DFT results

AuN2Te [P-1] was studied in rev-vdW-DF2 (remark: doubtful), where its hole mass (harmonic mean over directions) equals 2.018 m_e. Within DFT (PBEsol), O₃Po₂S [Pn3̄m] is found to have a hole mass (harmonic mean over directions) of 0.916 m_e and a highest zone-centre vibration of the computed cell of 409.9 cm⁻¹. AgBaBiS₃ [P2₁/m] was studied in r2SCAN+D3(BJ)-ATM (remark: doubtful), where its hole mass (harmonic mean over directions) equals 1.541 m_e. BeCdSe₂ [Pmn2₁] was studied in r2SCAN+SOC (remark: doubtful), where its hole mass (harmonic mean over directions) equals 0.415 m_e.